Calculated properties

[PBEsol on HSE06 geometries] SiO2 on the polar faces of 4H-SiC, Si dangling bond (backed by three C) with P in place of the Si (charge +1; spin moment 1 μB; 0.9 Å into the 4H-SiC from the interface at the Si face (0001) of 4H-SiC; nearest its centre are P at 0.0 Å, C at 1.8 Å and C at 1.8 Å) in a stack (remark: atoms' shifts narrowly missed their lab check; one small model of the interface): initial-state contribution to the defect-induced C 1s binding-energy shift ΔEB of an individual atom 1.8 Å from the defect center (algebraically 3rd highest of 3 distinct shifts at that distance) = 1.34 eV, defect-induced initial-state C 1s binding-energy shift for one atom 1.8 Å from the defect center (2nd highest value among 3 site types at that distance) = 1.45 eV, defect-induced C 1s core-level binding energy shift (initial-state approximation, single atom at 1.8 Å from the defect centre, highest-valued of 3 groups there) = 1.54 eV, defect-induced Si 2p core-level binding energy shift (initial-state approximation, mean of 3 atoms at 3.0 Å from the defect centre, lower-valued of 2 groups there) = 0.56 eV, mean initial-state Si 2p core-electron binding energy shift (ΔCEBE) induced by the defect on 2 atoms lying 3.0 Å from its centre, the higher in value of 2 classes at that radius = 0.64 eV, defect-induced Si 2p core-level binding energy shift (initial-state approximation, mean of 2 atoms at 3.1 Å from the defect centre) = 0.60 eV